Simulation summary

We ran hybrid DFT (HSE06) on CrNbO4 [C2/m] (temperature: 300) and found that its four-phonon scattering fraction for heat-carrying phonons at 300 K (BTE, HSE06) is 10.3 % and its MFP below which phonons contribute 50% of κ_lat at 300 K (HSE06, BTE) is 57.2 nm.